Computed values

Cmcm HfGe2(010) on Pmc21 AlGaN2(100) [wurtzite (11-20)]
functional: r²SCAN+rVV10
shortest distance across: 2.13 Å
interface dipole: 0.719 eV

NiSi (111) [Pnma] covered by SrMg (100) [Pm-3m]
functional: r²SCAN+rVV10
shortest distance across: 2.47 Å

Mg3Sb2 (10-11) [P-3m1] covered by Cu (111) [Fm-3m], lattice match 2
functional: r²SCAN+rVV10
shortest distance across: 2.43 Å
interface dipole: 1.69 eV

Sc2Si2O7 (110) [C2/m] covered by MgPd (110) [Pm-3m]
functional: r²SCAN+rVV10
shortest distance across: 2.00 Å
interface dipole: 0.530 eV

P3221 SiO2(10-10) on P4/ncc Sr3SiO5(110)
functional: r²SCAN+rVV10
shortest distance across: 1.59 Å

Si3N4 (10-10) [P63/m] covered by Y3Ge4 (001) [Cmcm]
functional: r²SCAN+rVV10
shortest distance across: 2.00 Å
interface dipole: -2.34 eV

LiC (101) [Immm] covered by Pt (111) [Fm-3m]
functional: r²SCAN+rVV10
shortest distance across: 1.92 Å
interface dipole: 2.80 eV

Ac2O3 (0001) [P-3m1] covered by Co (111) [Fm-3m]
functional: r²SCAN+rVV10
shortest distance across: 1.96 Å
interface dipole: 2.57 eV

TlBiTe2 (0001) [R-3m] covered by Er (0001) [P63/mmc]
functional: r²SCAN+rVV10
shortest distance across: 2.89 Å
interface dipole: -0.149 eV

P63/mmc AuSn(0001) on Cmcm AgCuS(001)
functional: r²SCAN+rVV10
shortest distance across: 2.51 Å
interface dipole: -0.904 eV

InAs (100) [F-43m] covered by CuMnAs (001) [P4/nmm]
functional: r²SCAN+rVV10
shortest distance across: 2.40 Å
interface dipole: -1.00 eV

P41212 Ti5Si4(100) on Pnnm RuSb2(010), fit 3
functional: r²SCAN+rVV10
shortest distance across: 2.34 Å
interface dipole: -0.848 eV

C2/c Cu6Sn5(100) on I41/amd TiO2(101)
functional: r²SCAN+rVV10
shortest distance across: 1.94 Å
interface dipole: -0.603 eV

Sr2Sn (100) [Pnma] covered by NbSe3 (001) [P21/m]
functional: r²SCAN+rVV10
shortest distance across: 2.66 Å
interface dipole: 2.18 eV

RbLaS2 (10-14) [R-3m] covered by NbIr3 (100) [Pm-3m]
functional: r²SCAN+rVV10
shortest distance across: 2.45 Å
interface dipole: 2.58 eV

CuAlO2 (10-10) [P63/mmc] covered by Ag (100) [Fm-3m]
functional: r²SCAN+rVV10
shortest distance across: 2.48 Å
interface dipole: 0.476 eV

ZnGa2S4 (100) [I-4] covered by TbMg (100) [Pm-3m]
functional: r²SCAN+rVV10
shortest distance across: 2.52 Å
interface dipole: -2.47 eV

HfSe3 (001) [P21/m] covered by Ti2AlC (0001) [P63/mmc]
functional: r²SCAN+rVV10
shortest distance across: 2.42 Å
interface dipole: 0.0405 eV

P63/mmc V2AlC(0001) on I4/m Ga2Te5(121)
functional: r²SCAN+rVV10
shortest distance across: 2.52 Å
interface dipole: -0.220 eV

RuGe (100) [P213] covered by Mn2Au (001) [I4/mmm]
functional: r²SCAN+rVV10
shortest distance across: 2.52 Å
interface dipole: -0.725 eV

GaS (0001) [P63/mmc] covered by ThIr5 (0001) [P6/mmm]
functional: r²SCAN+rVV10
shortest distance across: 2.29 Å
interface dipole: 0.838 eV

LiTa3O8 (110) [C2/c] covered by TbHg (110) [Pm-3m]
functional: r²SCAN+rVV10
shortest distance across: 2.19 Å
interface dipole: -1.89 eV

K3As (0001) [P63/mmc] covered by Bi4Se3 (0001) [R-3m]
functional: r²SCAN+rVV10
shortest distance across: 3.20 Å
interface dipole: 3.07 eV

C2/c Pd5B2(100) on F-43m GaP(110)
functional: r²SCAN+rVV10
shortest distance across: 2.33 Å
interface dipole: 0.0251 eV

TlSbTe2 (0001) [R-3m] covered by Bi3Se4 (0001) [R-3m]
functional: r²SCAN+rVV10
shortest distance across: 3.28 Å
interface dipole: 0.800 eV

YCuO2 (11-22) [P63/mmc] covered by Pt (100) [Fm-3m]
functional: r²SCAN+rVV10
shortest distance across: 2.07 Å
interface dipole: 2.12 eV

BaO2 (001) [I4/mmm] covered by Ag (100) [Fm-3m]
functional: r²SCAN+rVV10
shortest distance across: 2.27 Å
interface dipole: 0.377 eV

Ca2V2O7 (001) [P-1] covered by TaS2 (0001) [P63/mmc]
functional: r²SCAN+rVV10
shortest distance across: 2.74 Å
interface dipole: -0.0825 eV

SrMg2As2 (0001) [P-3m1] covered by TiAl (101) [P4/mmm], lattice match 3
functional: r²SCAN+rVV10
shortest distance across: 2.67 Å
interface dipole: 1.58 eV

Li3NbO4 (100) [I-43m] covered by Au (110) [Fm-3m], lattice match 3
functional: r²SCAN+rVV10
shortest distance across: 2.43 Å
interface dipole: 0.989 eV

Pm-3m RuAl(110) on Imma SiB3(100), fit 2
functional: r²SCAN+rVV10
shortest distance across: 2.16 Å
interface dipole: -0.209 eV

SrBi2Ta2O9 (100) [Cmc21] covered by SrO (100) [Fm-3m]
functional: r²SCAN+rVV10
shortest distance across: 2.13 Å
interface dipole: -3.54 eV